Calculated properties

- amorphous InGaZnO₄ (a-InGaZnO₄), O atom (bonded to 1 In, 1 Ga and 1 Zn at 1.84 to 2.08 Å), melt-quench model no. 8, without defects: r2SCAN meta-GGA (remark: such values missed their lab check; a learned potential made the glass) ¹⁷O quadrupole coupling constant (C_Q) 5.36 MHz, η (EFG) 0.20
- amorphous In-Ga-Zn oxide (In:Ga:Zn = 5:1:6), O atom (bonded to 3 In and 1 Zn; 3.45 Å from the defect) at an O vacancy (charge 0; the missing O was bonded to 1 In, 1 Ga and 2 Zn; nearest metals Ga at 1.5 Å, In at 2.0 Å, Zn at 2.1 Å, Zn at 2.8 Å and Zn at 2.9 Å): HSE06 on r2SCAN geometries (remark: such values missed their lab check; a learned potential made the glass) ¹⁷O quadrupole coupling constant (C_Q) 2.56 MHz
- amorphous In-Ga-Zn-O (In:Ga:Zn = 2:2:1), O atom (bonded to 1 In, 1 Ga and 1 Zn at 1.85 to 2.02 Å), melt-quench model no. 1, without defects: HSE06 on r2SCAN geometries (remark: such values missed their lab check; a learned potential made the glass) ¹⁷O quadrupole coupling constant (C_Q) 5.98 MHz
- amorphous In-Ga-Zn oxide (In:Ga:Zn = 2:1:1), O atom (bonded to 1 In, 1 Ga and 1 Zn; 3.01 Å from the defect) at an O vacancy holding one H (charge -1; as H on metal; the missing O was bonded to 1 In, 1 Ga and 1 Zn; nearest metals Zn at 1.9 Å, In at 2.2 Å, Ga at 2.4 Å, Ga at 3.0 Å and Ga at 3.4 Å): r2SCAN meta-GGA (remark: such values missed their lab check; a learned potential made the glass; metals trap two of the electrons, and in HSE06 such forms are almost never as stable as charge +1; includes a lasting rearrangement of the glass) ¹⁷O quadrupole coupling constant (C_Q) 4.01 MHz, η (EFG) 0.20
- amorphous Ga₂O₃ (a-Ga₂O₃), O atom (bonded to 3 Ga; 3.08 Å from the defect) (the 2nd highest in coupling of 3 such) at an O vacancy (charge 0; the missing O was bonded to 3 Ga; nearest metals Ga at 1.3 Å, Ga at 1.8 Å, Ga at 1.9 Å, Ga at 3.2 Å and Ga at 3.4 Å): LAK on r2SCAN geometries (remark: such values missed their lab check; a learned potential made the glass; includes a lasting rearrangement of the glass) ¹⁷O quadrupole coupling constant (C_Q) 5.53 MHz
- amorphous In-Ga-Zn-O (In:Ga:Zn = 1:3:2), O atom (bonded to 2 Ga and 1 Zn at 1.85 to 2.04 Å) (the lower in coupling of 2 such), melt-quench model no. 7, without defects: r2SCAN with semicore states (remark: such values missed their lab check; a learned potential made the glass) ¹⁷O quadrupole coupling constant (C_Q) 4.14 MHz
- amorphous In₂O₃ (a-In₂O₃), O atom (bonded to 4 In at 2.11 to 2.30 Å) (the lower in coupling of 2 such), melt-quench model no. 3, without defects: r2SCAN meta-GGA (remark: such values missed their lab check; a learned potential made the glass) ¹⁷O quadrupole coupling constant (C_Q) 2.19 MHz, η (EFG) 0.51
- amorphous In-Ga-Zn-O (In:Ga:Zn = 1:1:4), O atom (bonded to 4 Zn; 3.32 Å from the defect) at interstitial H (charge -1; as a hydroxyl; nearest metals Zn at 2.5 Å, Zn at 2.5 Å, Zn at 2.5 Å, Zn at 2.6 Å and Zn at 3.1 Å): HSE06 on r2SCAN geometries (remark: such values missed their lab check; a learned potential made the glass; metals trap two of the electrons, and in HSE06 such forms are almost never as stable as charge +1; the sign means little, as η is near 1) ¹⁷O quadrupole coupling constant (C_Q) -1.63 MHz
- amorphous In-Zn oxide (In:Zn = 1:3), O atom (bonded to 1 In and 3 Zn at 1.90 to 2.17 Å), defect-free, quenched sample 4: r2SCAN meta-GGA (remark: such values missed their lab check; a learned potential made the glass) ¹⁷O quadrupole coupling constant (C_Q) -1.41 MHz, η (EFG) 0.86
- amorphous In-Ga-Zn-O (In:Ga:Zn = 5:1:3), O atom (bonded to 3 In and 1 Zn at 1.95 to 2.29 Å), melt-quench model no. 4, without defects: r2SCAN meta-GGA (remark: such values missed their lab check; a learned potential made the glass) ¹⁷O quadrupole coupling constant (C_Q) 1.32 MHz, η (EFG) 0.36
- amorphous In-Ga-Zn-O (In:Ga:Zn = 1:1:2), O atom (bonded to 1 Ga and 2 Zn; 3.45 Å from the defect) at an O vacancy holding one H (charge +1; as H on metal; the missing O was bonded to 1 In, 1 Ga and 2 Zn; nearest metals Zn at 2.0 Å, Zn at 2.0 Å, In at 2.2 Å, Ga at 2.5 Å and Zn at 3.4 Å): HSE06 on r2SCAN geometries (remark: such values missed their lab check; a learned potential made the glass) ¹⁷O quadrupole coupling constant (C_Q) 4.61 MHz
- amorphous In-Ga-Zn-O (In:Ga:Zn = 3:1:2), O atom (bonded to 2 In and 1 Ga; 3.69 Å from the defect) at an O vacancy (charge +2; the missing O was bonded to 2 In and 2 Zn; nearest metals Zn at 2.1 Å, In at 2.4 Å, In at 2.5 Å, Zn at 2.5 Å and In at 3.2 Å): r2SCAN meta-GGA (remark: such values missed their lab check; a learned potential made the glass) ¹⁷O quadrupole coupling constant (C_Q) 5.51 MHz, η (EFG) 0.51
- amorphous In-Ga-Zn-O (In:Ga:Zn = 4:2:3), O atom (bonded to 3 Ga and 1 Zn; 3.95 Å from the defect) at interstitial H (charge +1; as a hydroxyl; nearest metals Zn at 2.5 Å, In at 2.6 Å, In at 2.9 Å, In at 3.1 Å and Ga at 3.2 Å): r2SCAN meta-GGA (remark: such values missed their lab check; a learned potential made the glass) ¹⁷O quadrupole coupling constant (C_Q) 2.69 MHz, η (EFG) 0.73
- amorphous In-Ga-Zn-O (In:Ga:Zn = 1:2:1), O atom (bonded to 3 Ga; 2.84 Å from the defect) at an O vacancy (charge 0; the missing O was bonded to 2 Ga and 1 Zn; nearest metals Zn at 1.6 Å, Ga at 1.6 Å, Ga at 1.6 Å, Ga at 3.1 Å and Ga at 3.3 Å): LAK on r2SCAN geometries (remark: such values missed their lab check; a learned potential made the glass) ¹⁷O quadrupole coupling constant (C_Q) -3.56 MHz
- amorphous In-Ga-Zn-O (In:Ga:Zn = 2:3:1), O atom (bonded to 2 In, 1 Ga and 1 Zn; 3.94 Å from the defect) at an O vacancy (charge 0; the missing O was bonded to 1 In and 2 Ga; nearest metals Ga at 1.4 Å, Ga at 1.7 Å, In at 2.3 Å, Ga at 3.5 Å and Zn at 3.6 Å): r2SCAN meta-GGA (remark: such values missed their lab check; a learned potential made the glass; the sign means little, as η is near 1) ¹⁷O quadrupole coupling constant (C_Q) -2.27 MHz, η (EFG) 0.96
- amorphous In-Ga-Zn-O (In:Ga:Zn = 2:1:3), O atom (bonded to 2 In, 1 Ga and 1 Zn; 3.38 Å from the defect) at an O vacancy (charge 0; the missing O was bonded to 2 In and 1 Zn; nearest metals Zn at 1.7 Å, In at 1.9 Å, In at 2.1 Å, In at 3.3 Å and Zn at 3.5 Å): LAK on r2SCAN geometries (remark: such values missed their lab check; a learned potential made the glass; it may ionize in a larger cell) ¹⁷O quadrupole coupling constant (C_Q) 3.63 MHz
- amorphous Ga-Zn oxide (Ga:Zn = 1:1), O atom (bonded to 2 Ga and 1 Zn; 3.07 Å from the defect) at interstitial H (charge +1; as a hydroxyl; nearest metals Ga at 2.2 Å, Zn at 2.4 Å, Zn at 2.5 Å, Zn at 2.6 Å and Ga at 2.7 Å): HSE06 on r2SCAN geometries (remark: such values missed their lab check; a learned potential made the glass) ¹⁷O quadrupole coupling constant (C_Q) 5.55 MHz